Crystal & System & Method & Remark & lg(D / cm² s⁻¹) at 100 °C for q = +1 & lg(D / cm² s⁻¹) at 200 °C for q = +1 & lg(D / cm² s⁻¹) at 300 °C for q = +1 & lg(D / cm² s⁻¹) at 400 °C for q = +1 \\
\hline
H interstitial in low-density amorphous InGaZnO$_{4}$ (5.24 g/cm³) & 168-atom sample no. 1 & HSE06 (relaxed in HSE06) + transition-state theory with r2SCAN prefactors & a learned potential made the glass; the activation energy is too high, to judge by measurements & -16.6 & -13.4 & -11.4 & -9.9 \\